DFT results

* indium(III) phosphide, S_P–V_In, charge -2, atom: P with 3 In at 2.52 to 2.53 Å, 2.2 Å from the defect: HSE06 ΔSCF on r2SCAN geometries (remark: such values missed their lab check, which had only other elements; one k-point can split like atoms by about 0.3 eV) change in phosphorus 2p binding energy from its perfect-crystal value -1.05 eV